Compound  Space group  System  Method  Remark  Result
β-silicon nitride  -  defect pair of a P dopant on a Si site and a P dopant on a Si site, in the q = -2 charge state  r²SCAN  -  Bader charge of Si (one atom 3.7 Å from the defect's centre) 3.08 e; Bader charge of N (one atom 3.8 Å from the defect's centre) -2.25 e; Bader charge of Si (one atom 4.0 Å from the defect's centre) 3.08 e
Σ9 (114)[1-10] symmetric tilt bicrystal of bcc W with interstitial P at the grain boundary  -  one P atom per 0.21 nm² of GB area, tension normal to the GB at 0 K, lateral lattice parameters fixed, 34-site bicrystal, minimum width 4.5 Å, GB spacing 13 Å, strain relative to the length of the clean bicrystal  r²SCAN  -  distance between the W-W neighbours that the load stretches most (at the highest stress) 3.75 Å; radius of the largest void, to the nearest nucleus (at the highest stress) 2.6 Å; largest lateral slip between neighbouring atoms (at the highest stress) 0.9 Å
pristine Cu(100)  -  ordered monolayer of the phosphonic acid C4H11O3P (R-PO(OH)2 → RPO3H* + ½ H2, R = butyl), areal density 4.51 nm⁻², 2-molecule supercell  BEEF-vdW on rev-vdW-DF2 geometries  this kind of calculation missed its lab check; such changes were mostly too negative  change in work function on coating -0.78 eV
aqueous conversion of [In(C2H6O7P2)(OH)(H2O)3] (octahedral, singlet, ligand bound by 2 phosphoryl O, protonated at alcohol O and phosphoryl O ×2) to [In(C2H6O7P2)(OH)(H2O)4] (octahedral, singlet, ligand bound by 1 phosphoryl O, protonated at alcohol O and phosphoryl O ×2)  -  balanced by liquid water; ligand, in any protonation state: 1-hydroxyethane-1,1-diphosphonate  PBE0-D3(BJ)/SMD//B3LYP-D4 with no outer waters  not checked against measurements  standard Gibbs energy change at 25 °C 19.7 kJ/mol
aqueous oxidation of the Si-Si bond of Si(SiH3)2(OH)-SiH3 (a cluster model of silicon) by H2O2 with F⁻  -  3 further explicit waters, etchant at 1 mol/L, its parts already together, an alternative to the lowest path found, multistep oxidation  ωB97M-V/SMD//B3LYP-D4  this method missed its lab check  Gibbs energy barrier at 25 °C (largest rise from the reactants or any minimum reached first) 81.1 kJ/mol
clean Si(001)-2×1  -  band of the Si-H stretch of SiH bonded to three Si (one mode per cell) at the reacting site after the step NH3(g) → NH2* + H* (at the two atoms of one dimer (bare Si and bare Si)), 2.4 nm² cell  r2SCAN+rVV10  the product may have lower forms  harmonic wavenumber 2155 cm-1; anharmonic wavenumber (Morse estimate) 2074 cm-1; harmonic wavenumber with D in place of H 1550 cm-1
one Sb atom on free-standing monolayer 1T-HfSe2 with one Se vacancy in the upper face  -  -  rev-vdW-DF2 on r2SCAN+rVV10 geometries  the same calculation in r2SCAN+rVV10 missed its lab check; may not be converged  binding energy (at its deepest site, against the free atom, positive if bound) 3.23 eV; energy relative to the free atom (at the transition state for passing through) 0.29 eV; energy relative to an adatom on the pristine sheet (at its deepest site) -2.45 eV; energy relative to an adatom on the pristine sheet (at the transition state for passing through) 1.08 eV
N dangling bond (backed by three Ga) with O in place of the N near the interface of Al2O3 on Al0.25Ga0.75N(0001)  -  d = 1.2 Å into Al0.25Ga0.75N, interface 2: N-polar Al0.25Ga0.75N(000-1)/Al2O3  r²SCAN  one site in one model; not checked against measurements  passivation reaction energy (negative if exothermic) exchanging atoms with O2 molecules and N2 molecules (Fermi level at mid-gap of Al0.25Ga0.75N) -3.90 eV
dissociation of an isolated CuFCl molecule into CuF and Cl⁻ upon capture of a free electron  -  -  ωB97M-V//ωB97X-D3(BJ)  not checked against measurements  thermochemical threshold energy at 0 K -0.70 eV
TaCr2  Fd-3m  r2SCAN structure  r²SCAN  -  ballistic conductance per area (across the (001) plane) 0.720 ×10¹⁵ S/m²; ballistic conductance per area (across the (110) plane) 0.726 ×10¹⁵ S/m²; ballistic conductance per area (across the (111) plane) 0.725 ×10¹⁵ S/m²
hydroxylated monoclinic ZrO2 (-111) surface with a bridging OH density of 4.5 nm⁻²  -  tricarbonyl(trimethylenemethane)ruthenium adsorbed on a full inhibitor layer of 3-hexyne (bound by hexyne + H* → C6H11*; 3.0 per nm²), less one molecule per cell,, 1.33 nm² periodic slab model  r2SCAN+rVV10  the reference layer relaxed to a lower form  shortest distance from the molecule's O to the surface's Zr 2.72 Å; height of the precursor's Ru above the undisturbed layer's top heavy atom -0.7 Å; net Bader charge of the adsorbed molecule -0.03 e
methylated amorphous SiO2 (a model of SiOCH), with 2.8 Si-CH3 and 1.4 OH per nm²  -  reaction O-[C3H9Si]* + MoCl5 → O-MoCl4* + [C3H9Si]Cl at a full inhibitor layer of (dimethylamino)trimethylsilane (bound by SiMe3(NMe2) + H* → SiC3H9* + C2H7N; 0.7 per nm²), 1.45 nm² cell, gas at 10 Pa  transition-state theory on r2SCAN+rVV10  not checked against measurements; one patch of a glass that a learned potential made; the slab may have a lower form; with estimated vibrations  log10 of the net rate per site in s⁻¹, ignoring competing reactions (250 °C) -14.1; log10 of the net rate per site in s⁻¹, ignoring competing reactions (400 °C) -11.2; log10 of the net rate per site in s⁻¹, ignoring competing reactions (550 °C) -9.3
low-density amorphous structure of InGaZnO4 at 5.53 grams per cubic centimetre  -  O atom (of a hydroxyl; neighbours Ga at 1.94 Å (which has 4 O), Zn at 2.08 Å (4 O), Zn at 2.11 Å (4 O); H at 0.986 Å; 0.99 Å from the defect) at interstitial H (charge +1; as a hydroxyl; nearest metals Zn at 2.5 Å, Ga at 2.5 Å, Zn at 2.5 Å, Ga at 2.7 Å and Zn at 3.0 Å)  r²SCAN  such values missed their lab check; a learned potential made the glass  quadrupole coupling C_Q of ¹⁷O -5.34 MHz; field-gradient asymmetry η 0.60
Ru  P63/mmc  Nb on Ru's site at the coherent twin boundary on (10-12)  r²SCAN  not checked against measurements  segregation energy (on the tighter site in the fault plane, negative if bound) 0.095 eV; segregation energy (on the lowest site near the fault, negative if bound) -0.611 eV
the gas-phase dissociative electron attachment e⁻ + InMe(SMe) → InMe⁻ + SMe  -  -  ωB97M-V//ωB97X-D3(BJ)  not checked against measurements  thermochemical threshold energy at 0 K 1.44 eV
OsO2  P42/mnm  r2SCAN structure  GGA-PBEsol  -  product ρλ of resistivity and mean free path (constant mean free path, along a) 14.8 ×10⁻¹⁶ Ω m²; product ρλ of resistivity and mean free path (constant mean free path, along c) 16.1 ×10⁻¹⁶ Ω m²; product ρλ of resistivity and mean free path (constant mean free path, from the conductivity's mean over directions) 15.2 ×10⁻¹⁶ Ω m²
peroxide center from intrinsic hole trapping (q = +2) in amorphous indium-gallium-zinc oxide with a metal atom ratio of 5:1:6  -  on atoms within a few Å of an O site at the top of the valence band, originally bonded to Ga at 1.88 Å, Zn at 2.00 Å, In at 2.15 Å, Zn at 2.17 Å, Fermi level at the conduction band minimum, against the perfect film  DD-PBE0  a learned potential made the glass; not checked against measurements, and a related check on crystals missed; one site in one model; includes a lasting rearrangement of the glass  formation energy (charge +2) 3.29 eV
AlN (aluminum nitride)  P63mc  hexagonal wurtzite, tensile loading parallel to [10-10], cell otherwise free to deform  r²SCAN  -  Young's modulus (at small strain) 351 GPa
aqueous Si-O bond rupture in the SiF3-OSi(NH2)3 cluster model of Si oxynitride with OH⁻ as the etching species  -  with 3 extra explicit water molecules and 1 M etchant, via an associative route  ωB97M-V/C-PCM//B3LYP-D4  this method missed its lab check; no saddle was found, so a constrained structure stands in for it  Gibbs energy of the first transition state relative to the separated reactants (Si-O forms, 25 °C) 41.4 kJ/mol
formation of MnO⁺ by gas-phase elimination of atomic Cl from the rearranged molecular ion MnOCl⁺  -  -  ωB97M-V//ωB97X-D3(BJ)  not checked against measurements; a ground state's spin is unsure; spin-contaminated  dissociation energy at 0 K 2.47 eV
amorphous InGaO_x (In/Ga = 3/1)  -  In atom (bonded to 5 O; to 6 O without the defect; 2.49 Å from the defect) at an O vacancy holding one H (charge -1; as H on metal; the missing O was bonded to 3 In and 1 Ga; nearest metals Ga at 1.6 Å, In at 2.3 Å, In at 2.6 Å, In at 3.0 Å and In at 3.6 Å)  LAK on r2SCAN geometries  such values missed their lab check, which had only other elements; a learned potential made the glass; it may ionize in a larger cell; metals trap two of the electrons, and in HSE06 such forms are almost never as stable as charge +1  quadrupole coupling C_Q of ¹¹⁵In 275 MHz
RuCp2 adsorbed on bare monoclinic HfO2(001)  -  coverage 0.95 per nm², intact  r2SCAN+rVV10  the surface is metastable, as it has a lower form; a bond of the surface opens  net Bader charge on the adsorbate 0.09 e; vacuum level shift on adsorption -1.14 eV
Cl-covered cubic TaN(100) at a coverage of 7.8 Cl atoms/nm², starting from the clean surface  -  in-plane supercell area: 0.77 nm2  r2SCAN+rVV10  r2SCAN+rVV10's magnetism here may be an artefact; the starting surface has a lower form  number of broken back bonds in the cell 0.0
three-reactant thermal ALD of molybdenum on the Mo(110) facet, with a MoOF4 dose, then a HI dose, then a H2 dose  -  doses: 10 Pa for 2 s then 100 Pa for 10 s then 100 Pa for 10 s, with 5 s purges  a mean-field microkinetic model on optB88-vdW//rev-vdW-DF2 (worse than guessing on published processes)  this model missed its lab check; saturation is unsure, as dense layers rebuild the surface; no growth of Mo; that may be false, as this functional puts deposition too far uphill  net Mo growth per cycle (200 °C) 0.00 atoms/nm²